Computed values

reaction H2O + Zn(OH)(TeH)(H2O)2 → Zn(OH)2(H2O)2 + TeH2 in aqueous solution, in pure water, 1 M undissociated molecules, continuum solvation only | DLPNO-CCSD(T)/CBS//B3LYP-D4 plus ωB97M-V/SMD solvation (remark: checked against only a few measurements) | G(products) − G(reactants) at 25 °C 69.2 kJ/mol
aqueous HCl + In(NH2)2(NH3)(NHIn(NH2)2(NH3)) reaction that gives InCl(NH2)2(NH3) + In(NH2)3(NH3), in pure water, 1 M undissociated molecules, continuum solvation only | ωB97M-V/SMD//B3LYP-D4 (remark: checked against only a few measurements) | G(products) − G(reactants) at 25 °C -122.7 kJ/mol | electronic reaction energy ΔE -110.0 kJ/mol
the aqueous reaction CH3C(O)OOH + SiH2(NH2)(SiH3) → CH3COOH + SiH2(NH2)(OSiH3), undissociated molecules at 1 mol/L in pure water, no explicit solvent | DLPNO-CCSD(T)/CBS//B3LYP-D4 plus ωB97M-V/SMD solvation (remark: checked against only a few measurements) | G(products) − G(reactants) at 25 °C -544.4 kJ/mol
the aqueous reaction NH2OH + GeH4 → GeH3(ONH2) + H2, undissociated molecules at 1 mol/L in pure water, no explicit solvent | LC-ωPBE-D3(BJ)/SMD//B3LYP-D4 (remark: checked against only a few measurements) | G(products) − G(reactants) at 25 °C 14.1 kJ/mol
reaction HOCl + GeH(OH)(SiH3)2 → HCl + GeH(OH)(SiH3)(OSiH3) in aqueous solution, in pure water, 1 M undissociated molecules, continuum solvation only | LC-ωPBE-D3(BJ)/SMD//B3LYP-D4 (remark: checked against only a few measurements) | G(products) − G(reactants) at 25 °C -360.2 kJ/mol
reaction H3PO4 + Sn(OH)(OSnOH) → P(O)(OH)2(OSnOH) + Sn(OH)2 in aqueous solution, in pure water, 1 M undissociated molecules, continuum solvation only | PBE0-D3(BJ)/SMD//B3LYP-D4 (remark: checked against only a few measurements) | G(products) − G(reactants) at 25 °C -47.8 kJ/mol
reaction SiF3(SiH2F) + H2O2 → SiF3(OSiH2F) + H2O in aqueous solution, in pure water, 1 M undissociated molecules, continuum solvation only | DLPNO-CCSD(T)/CBS//B3LYP-D4 plus ωB97M-V/SMD solvation (remark: checked against only a few measurements) | G(products) − G(reactants) at 25 °C -589.9 kJ/mol
aqueous H2O2 + In(NH2)2(NH3)(NHIn(NH2)2(NH3)) reaction that gives In(NH2)2(NH3)(OOH) + In(NH2)3(NH3), in pure water, 1 M undissociated molecules, continuum solvation only | ωB97M-V/SMD//B3LYP-D4 (remark: checked against only a few measurements) | G(products) − G(reactants) at 25 °C -24.3 kJ/mol | electronic reaction energy ΔE -6.1 kJ/mol
reaction SiHF(SiH3)2 + HOCl → HCl + SiHF(SiH3)(OSiH3) in aqueous solution, in pure water, 1 M undissociated molecules, continuum solvation only | ωB97M-V/C-PCM//B3LYP-D4 (remark: checked against only a few measurements) | G(products) − G(reactants) at 25 °C -447.8 kJ/mol
reaction SiHF3 + S(O)2(OH)(OOH) → H2SO4 + SiF3(OH) in aqueous solution, in pure water, 1 M undissociated molecules, continuum solvation only | ωB97M-V/C-PCM//B3LYP-D4 (remark: checked against only a few measurements) | G(products) − G(reactants) at 25 °C -461.7 kJ/mol
reaction H2O + Sn(OH)3(OSiF3) → SiF3(OH) + Sn(OH)4 in aqueous solution, in pure water, 1 M undissociated molecules, continuum solvation only | ωB97M-V/SMD//B3LYP-D4 (remark: checked against only a few measurements) | G(products) − G(reactants) at 25 °C 1.3 kJ/mol | electronic reaction energy ΔE 23.3 kJ/mol
reaction H2O2 + ZrF3(NH2) → NH3 + ZrF3(OOH) in aqueous solution, in pure water, 1 M undissociated molecules, continuum solvation only | r²SCAN-D4/SMD//B3LYP-D4 (remark: checked against only a few measurements) | G(products) − G(reactants) at 25 °C -82.0 kJ/mol
the aqueous reaction SiF3(AsH2) + H2O → SiF3(OH) + AsH3, undissociated molecules at 1 mol/L in pure water, no explicit solvent | r²SCAN-D4/SMD//B3LYP-D4 (remark: checked against only a few measurements) | G(products) − G(reactants) at 25 °C -82.9 kJ/mol
the aqueous reaction HOCl + H15FOSi10 (SMILES O[Si]1(F)[SiH]2[SiH2][SiH]3[SiH2][SiH]([SiH2]2)[SiH2][SiH]1[SiH2]3) → HCl + H15FO2Si10 (SMILES O[Si]1(F)O[SiH]2[SiH2][SiH]3[SiH2][SiH]([SiH2]2)[SiH2][SiH]1[SiH2]3), undissociated molecules at 1 mol/L in pure water, no explicit solvent | PBE0-D3(BJ)/SMD//B3LYP-D4 (remark: checked against only a few measurements) | G(products) − G(reactants) at 25 °C -408.3 kJ/mol
aqueous reaction Si(CH3)2(OSiH3)(C(CH3)3) + H3PO4 → Si(CH3)2(C(CH3)3)(OP(O)(OH)2) + SiH3(OH), in pure water, 1 M undissociated molecules, continuum solvation only | ωB97M-V/SMD//B3LYP-D4 (remark: checked against only a few measurements) | G(products) − G(reactants) at 25 °C -1.8 kJ/mol | electronic reaction energy ΔE -7.5 kJ/mol
CH3COOH(aq) + Si(OH)2(CH3)(OSiH3)(aq) → Si(OH)2(CH3)(OC(O)(CH3))(aq) + SiH3(OH)(aq), in pure water, 1 M undissociated molecules, continuum solvation only | DLPNO-CCSD(T)/CBS//B3LYP-D4 plus ωB97M-V/SMD solvation (remark: checked against only a few measurements) | G(products) − G(reactants) at 25 °C 24.4 kJ/mol